Simulation summary

p(2×2) asymmetric-dimer reconstruction of clean Ge(100), O atom (in C4H10AlO; bonded to C and Al, and to Ge of the surface) of the adsorbed product of the step AlMe2(OiPr) → AlMe(OiPr)* + Me*, adsorption density 0.78 nm⁻²
functional: r2SCAN ΔSCF on r2SCAN+rVV10 geometries
remark: its lab check passed, but had no case like this; the product may have lower forms
O 1s core ionization energy (relative to the vacuum level of the surface with no adsorbate, calibrated using one experimental peak): 537.15 eV

Ti substituting for Cu at the coincidence interface of Al-terminated θ-CuAl2(001) with Ti(0001), substituting on the most compressed Cu site, one solute atom per 1.08 nm², matched at 3:15 surface cells, rotated by 15°, Ti strained by 0.1% and -3.6%
functional: r2SCAN
remark: not checked against measurements; an idealized interface, with no sites tried inside the Ti; the partner has distorted; the host has moments that may be an artifact; the interface was relaxed in a higher electronic state; the solute relaxes over 1 Å off that site
ΔE_seg from a substitutional site in bulk CuAl₂ (negative = attractive): -1.32 eV

ferroelectric strontium bismuth tantalum oxide, Pt interstitial, Δμ_i = 0 for all elements, relative to the elemental phases
functional: r2SCAN with HSE06 band edges
remark: a lower state may be missing; not checked against measurements
defect formation energy at mid-gap: 1.63 eV
equilibrium charge state for a mid-gap Fermi level: 2 e

alpha-aluminium oxide (R3̄c), substitutional vanadium impurity at the Al site, defect conc. 1E20/cm³, zero charge, 2 unpaired e⁻, directional avg.
functional: HSE06 (partly with r2SCAN force constants) + T-matrix and Boltzmann transport
remark: the same calculation in r2SCAN missed its lab check; leaves out scattering by the defect's spin or reorientation
lattice thermal conductivity at 300 K with defect scattering from the mass difference only: 35.2 W/mK
LTC at 300 K with the defect modelled solely by changes in interatomic force constants: 36.1 W/mK